First-principles data

Crystal; Symmetry; Method; C24 [GPa]; C25 [GPa]; C26 [GPa]; C34 [GPa]; C35 [GPa]; C36 [GPa]
NaPr(SeO₄)₂; P1̄; DFT-r2SCAN; -3.3; -0.2; 7.5; -6.3; 6.2; 10.0
C11H12ClO4P; P-1; r²SCAN+rVV10; -3.3; 1.4; -3.2; 4.7; 1.0; -0.4